DFT results

spin-polarised G0W0@HSE06 run on brunogeierite (Fe2GeO4), start: HSE06 finished: margin from the conduction edge up to the lowest empty d level by G0W0 from HSE06 = 1.33 eV
spin-polarised G0W0@HSE06 run on triclinic CuSnO3 in P-1, no. 2, start: HSE06 finished: margin from the conduction edge up to the lowest empty d level by G0W0 from HSE06 = 0.60 eV